| compound | space group | case | method | remark | result |
|---|---|---|---|---|---|
| bixbyite In2O3 | Ia-3 | Ti on In's site next to interstitial O, charge +1, C1 symmetry | r²SCAN | - | O-O bond distance at the defect site 1.461 Å; total spin moment m_spin 0 μ_B |
| α-cristobalite SiO2(101) with 4.9 single silanols per nm² | - | O atom (in C4H13N2O3Si; bonded to O and Si) of the adsorbed product of the step O-SiH(NMe2)2* + O3 → O-Si(NMe2)2(OOOH)* (earlier: SiH(NMe2)3 binds at O-H and loses NMe2 as HNMe2), coverage 0.61 per nm² | r2SCAN+rVV10 | the product may have lower forms | O–O bond length 1.47 Å; bonded O–Si distance 1.67 Å; z coordinate relative to the highest non-hydrogen atom of the slab without adsorbate 2.5 Å |
| bare hexagonal La2O3(0001) | - | surface O atom (bonded to O and 3 La; 1.4 Å below the adsorbate-free surface's top heavy atom) beside reacted F2 (split into 2 × F (on La)), coverage 0.83 per nm² | r2SCAN+rVV10 | other products may be lower | O–O bond length 1.48 Å; d_min(O–La) 2.42 Å; maximum O–La bond length 2.53 Å |
| GaAs(110) (clean surface) | - | O atom (bonded to O, and to As of the surface) of intact adsorbed O2, coverage 0.74 per nm² | r2SCAN+rVV10 | a bond of the surface opens | O–O bond length 1.50 Å; O–As bond length to the surface 1.87 Å; z coordinate relative to the highest non-hydrogen atom of the slab without adsorbate 0.3 Å |
| hydroxylated (001) face of anatase-phase TiO₂ bearing 4.7 terminal OH groups per square nanometer | - | surface O atom (bonded to O and 2 Ti; 1.3 Å below the adsorbate-free surface's top heavy atom) beside reacted F2 (split into 2 × F (on Ti)), coverage 0.78 per nm² | r2SCAN+rVV10 | the real surface's full reconstruction is left out; other products may be lower | O–O bond length 1.45 Å; d_min(O–Ti) 1.94 Å; maximum O–Ti bond length 2.00 Å |
| cubic yttrium oxide | Ia3̄ | complex of germanium on the yttrium site and interstitial oxygen, charge +1, C1 symmetry | r²SCAN | - | O-O bond distance at the defect site 1.472 Å; total spin moment m_spin 0 μ_B |